First-principles data

When LaRuCuB2 [I-4m2] is calculated with HSE12s (remark: without LO-TO splitting), the ω_max(Γ) is 548 1/cm.
When monoclinic Ba2AuIn3 [Cm, #8] (+3% biaxial strain in the (001) plane) is calculated with r2SCAN meta-GGA (remark: without LO-TO splitting), the ω_max(Γ) is 125 1/cm.
We ran DFT (PBEsol) on MnAu4 [I4/m] (on the lattice of TiAu4) (remark: without LO-TO splitting) and found that its ω_max(Γ) is 167 1/cm.
We ran DFT-LDA on tetragonal Cd2GeSiAs4 [I-4, #82] (at 6 GPa) (remark: without LO-TO splitting) and found that its ω_max(Γ) is 417 1/cm.
When stannite CuZn2GaS4 is calculated with r2SCAN meta-GGA (remark: without LO-TO splitting), the ω_max(Γ) is 354 1/cm.
When trigonal NaLi2YP2 [P-3m1, #164] is calculated with r2SCAN meta-GGA (remark: without LO-TO splitting), the ω_max(Γ) is 440 1/cm.
When NbRh3 [Pm-3m] (-3% biaxial strain in the (111) plane, other dimensions held) is calculated with PET-OMat-S (machine-learned potential) (remark: without LO-TO splitting), the ω_max(Γ) is 261 1/cm.
When tetragonal In4NPAs2 [I-4, #82] is calculated with DFT (PBEsol) (remark: without LO-TO splitting), the ω_max(Γ) is 473 1/cm.